GGA-PBE gives mercury incorporated on the indium sublattice (Hg_In) (site 6 of 6) in In6P5Sb (space group Pm, No. 6) (1/12 substitution) a substitution energy E_sub of 1.16 eV.
r²SCAN+rVV10 gives aluminum incorporated on the silicon sublattice (Al_Si) (site 1 of 2) in GeSi3O8 (space group P2/m, No. 10) (1/12 substitution) (remark: doubtful: it includes the strain energy of another functional's geometry) a substitution energy E_sub of 0.82 eV.
PBEsol+D3(BJ) gives lead incorporated on the silver sublattice (Pb_Ag) in rock salt AgCl (space group Fm-3m, No. 225) (1/16 substitution) (remark: doubtful: it includes the strain energy of another functional's geometry) a substitution energy E_sub of 0.23 eV.
PET-OMat-S (machine-learned potential) gives Ga substituting for Ni in Fe2CoNi2 (space group I4/mmm) (1 in 10) a substitution energy E_sub of -0.70 eV.
PBE+D3(BJ) gives Sn substituting for In (site 2 of 4) in In4TeSe2S (space group P3m1) (1 in 16) a substitution energy E_sub of 0.96 eV.
PBE+D3(BJ) gives Nb substituting for Hf (site 2 of 3) in Hf3ZrS7Se (space group P1) (1 in 6) a substitution energy E_sub of 2.12 eV.
GGA-PBEsol predicts that phosphorus incorporated on the nitrogen sublattice (P_N) (site 3 of 6) in Ga5AlN6 (space group Cm, No. 8) (1/18 substitution) has a substitution energy E_sub of 2.62 eV.
GGA-PBE gives tungsten incorporated on the antimony sublattice (W_Sb) in TaSbO5 (space group Pm, No. 6) (1/4 substitution) (remark: doubtful) a substitution energy E_sub of -3.24 eV.
GGA-PBEsol predicts that Ge substituting for Si in CrB-type CaSi (space group Cmcm) (1 in 16) has a substitution energy E_sub of -0.22 eV.
GGA-PBEsol predicts that germanium incorporated on the arsenic sublattice (Ge_As) in CuAu-ordered GaAlAs2 (space group P-4m2, No. 115) (1/16 substitution) (remark: doubtful: it includes the strain energy of another functional's geometry) has a substitution energy E_sub of 1.42 eV.
PET-OMAD-S (machine-learned potential) gives platinum incorporated on the palladium sublattice (Pt_Pd) in SrPd2As2 (space group P2/m, No. 10) (1/12 substitution) a substitution energy E_sub of 0.21 eV.
GGA-PBEsol gives N substituting for O (site 2 of 4) in HfZr2TiO8 (space group P2) (1 in 32) a substitution energy E_sub of 5.57 eV.
r²SCAN+rVV10 gives bismuth incorporated on the magnesium sublattice (Bi_Mg) (site 1 of 2) in Mg3Zn2O5 (space group I4/mmm, No. 139) (1/15 substitution) a substitution energy E_sub of 8.14 eV.
r²SCAN gives Ga substituting for Si (next to 4 Pt, 3 Ti and 2 Zr) in ZrTiPt2Si2 (space group Pmn21) (1 in 8) a substitution energy E_sub of 0.74 eV.
PET-OMat-S (machine-learned potential) predicts that nickel incorporated on the aluminum sublattice (Ni_Al) in ThAl2 (space group Fd-3m, No. 227) (1/16 substitution) has a substitution energy E_sub of -0.30 eV.
GGA-PBEsol predicts that hafnium incorporated on the niobium sublattice (Hf_Nb) in TaNbP4 (space group Cm, No. 8) (1/6 substitution) has a substitution energy E_sub of 0.01 eV.